DFT results

Within TASK, a sheet of WMoO6 (+0.8% biaxial strain in its plane) is found to have a theoretical smallest direct gap of 3.243 eV. Within PET-MAD-S 1.6 (machine-learned potential), Be1 Mg7 S6 Se2 (P3m1) is found to have a heat of formation of -1.51 eV atom⁻¹. Within PBE0, Ag2 Bi1 La1 O2 Se2 (P4mm) is found to have a theoretical smallest direct gap of 1.966 eV. Ba3 O9 Ti2 Zr1 (P-3m1) was studied in GW (G₀W₀@HSE06), where its theoretical smallest direct gap equals 4.180 eV. Mg7Zn (P-6m2) (-0.5% uniaxial strain along [1-100]) was studied in BEEF-vdW, where its E_strained − E_unstrained equals 0.072 meV per atom and its uniaxial tensile stress (negative in compression) equals -0.316 GPa. Within r2SCAN, Hf2Ir2Co2InPb (P-4m2) is found to have a density of states N(E) averaged over approximately E_F ± 0.2 eV of 0.253 states/eV per atom, a spin polarization near E_F of 88.32 % and a highest spin magnetic moment among all atomic sites of 1.551 μB. Ge2 Ni1 Pt1 Si2 Zr4 (Cm) was studied in r²SCAN+rVV10 (remark: doubtful: it includes the strain energy of another functional's geometry), where its heat of formation equals -1.00 eV atom⁻¹. Within r2SCAN, Au4 In2 La1 (I4/mmm) is found to have a ρ_calc of 12.95 g/cm3, a mean nearest-neighbour distance of 2.865 Å, a lattice constant a of 7.192 Å, a c lattice constant of 5.734 Å and an average nearest-neighbor distance at the 4-coordinate La site of 3.103 Å. Within r2SCAN, Al1 Co6 Sn5 (Cmmm) is found to have a V/N of 14.6 Å³ per atom. In5AlP4Sb2 (Pm) was studied in SCAN, where its theoretical band gap equals 0.00 eV. Within r2SCAN, In1 N3 Ti4 (P6_3/mmc) is found to have a G_VRH of 141.5 GPa, a VRH-averaged elastic modulus E of 344.0 GPa, an elastic stiffness c11 of 404.1 GPa, an elastic stiffness c12 of 102.3 GPa, an elastic stiffness c13 of 112.2 GPa and an elastic stiffness c33 of 356.1 GPa. Ca1 Cs2 S4 Zn2 (C2/m) (+1% uniaxial strain along [010]) was studied in DSH+SOC, where its theoretical smallest direct gap equals 4.493 eV. Within r2SCAN, Cr1 Fe1 H1 (Pmma) is found to have a density of states N(E) averaged over approximately E_F ± 0.2 eV of 0.730 states/eV per atom. Ag4 Mg1 Ti1 (Cmmm) (-0.75% uniaxial strain along [100]) was studied in MACE-MPA-0 (machine-learned potential), where its E_strained − E_unstrained equals 0.451 meV per atom and its uniaxial tensile stress (negative in compression) equals -1.072 GPa. ordered Cr2Al0.5Ga0.5 (P4/nmm) was studied in r2SCAN (remark: doubtful: the cells may be in different spin or electronic states, so their differences needn't come from the stated change), where its K_0 equals 205 GPa. Within MACE-MPA-0 (machine-learned potential), Hf1 Mn3 Zn8 (P3m1) is found to have a K_0 of 84 GPa. Ba1 Bi4 Cu2 (Cmmm) (+1.6% biaxial strain in the (010) plane, other dimensions held) was studied in r²SCAN+D3(BJ), where its mean nearest-neighbour distance equals 2.874 Å, its smallest first-neighbour distance of copper equals 2.583 Å and its longest Cu–neighbour distance in the first coordination sphere equals 2.583 Å. Within r2SCAN, Cd2 Pb1 S3 (P-3m1) is found to have a hole eff. mass (directional harmonic avg.) of 0.546 m₀. Cu1 Ni1 P1 Te2 (Cmc2_1) was studied in PBEsol+DMFT, where its largest screened d-shell local moment in the paramagnetic phase equals 0.080 μB, its largest instantaneous d-shell moment m_inst equals 1.035 μB and its quasiparticle mass enhancement 1/Z equals 1.093. Within PBEsol, Ca1 H4 Ti1 (R-3m) is found to have a heat of formation of -0.50 eV atom⁻¹. Within HSE06+D3(BJ), C14H8Te2 (P2_1/c) is found to have a theoretical smallest direct gap of 2.543 eV, a hole eff. mass (directional harmonic avg.) of 1.642 m₀, a G_VRH of 4.63 GPa, a VRH-averaged elastic modulus E of 11.99 GPa and a ν_H of 0.295. Within r2SCAN, Cd1 Cu2 Pt4 Sc8 Zn1 (P2/m) (-2.4% biaxial strain in the (001) plane, other dimensions held) is found to have a density of states N(E) averaged over approximately E_F ± 0.4 eV of 0.563 states/eV per atom and an avg. in-plane stress (+ = tension) of -7.360 GPa. Within HSE12+SOC, Ag1 Bi1 Sn1 (P-43m) is found to have a density of states N(E) averaged over approximately E_F ± 0.4 eV of 0.444 states/eV per atom. Br4 Rb2 S1 (I4/mmm) (+4.5% shear strain between [100] and [001]) was studied in GW (G₀W₀@r²SCAN), where its theoretical band gap equals 4.36 eV.